Simulation summary

Task: estimate the HSE06 result for interstitially incorporated H close to where the Al₂O₃ film meets the 4H-SiC(0001) substrate (0.4 Å from interface 2 on the amorphous Al₂O₃ side, C face (0001̄) of 4H-SiC, q = +1: 1 C bonds, q = -1: 1 C bonds) (remark: one site in one model; the H stays a proton, with its electrons on the stack's own atoms; this method missed its lab check).
Answer: isotropic C-13 hyperfine coupling of the atom with the most spin (charge state 0) 62.5 MHz

Task: estimate the HSE06 result for C interstitial near the SiO₂/Si₃N₄ interface (1.3 Å into the amorphous SiO2 from interface 2, bonded to 1 N + 1 O + 1 Si at charge +2, bonded to 1 O + 2 Si at charge -2) (remark: one site in one model; its depth differs with its charge; this method missed its lab check).
Answer: isotropic C-13 hyperfine coupling of the atom with the most spin (charge state +1) 120.9 MHz

Q: What does HSE06 give for carbon on the oxygen site with added hydrogen near the interface of a-Al₂O₃ on a-InGaZn₄O₇ (0.3 Å into the a-Al₂O₃ from interface 1) (remark: one site in one model; this method missed its lab check)?
A: The isotropic C-13 hyperfine coupling of the atom with the most spin (charge state +4) is 141.8 MHz.

Task: estimate the HSE06 result for interstitial C near the interface of nitrided SiO2 on the polar faces of 4H-SiC (0.4 Å into the 4H-SiC from interface 1, the Si face, (0001), of 4H-SiC against nitrided SiO2, bonded to 4 Si at charge +2, bonded to 4 Si at charge -2) (remark: one site in one model; the defect moves or rebonds away from this site; this method missed its lab check).
Answer: isotropic C-13 hyperfine coupling of the atom with the most spin (charge state -1) 58.2 MHz